First-principles data

Q: What does DFT-PBEsol give for AgRbS in P63/mmc?
A: The lowest optical-branch frequency at the BZ center (negative for an imaginary mode) is 49.31 cm^-1.

Q: What does r2SCAN+D3(BJ) give for SnPd5Se2 in I4/mmm (under biaxial strain of +3% in the (001) plane)?
A: The lowest optical-branch frequency at the BZ center (negative for an imaginary mode) is 70.42 cm^-1.

Q: What does SevenNet-l3i5+D3(BJ) (machine-learned potential) give for BiLa3Se3 in C2/m?
A: The lowest optical-branch frequency at the BZ center (negative for an imaginary mode) is 21.39 cm^-1.

Task: estimate the DFT-r2SCAN result for Ga2AgNi2 in P-3m1.
Answer: lowest optical-branch frequency at the BZ center (negative for an imaginary mode) 107.6 cm^-1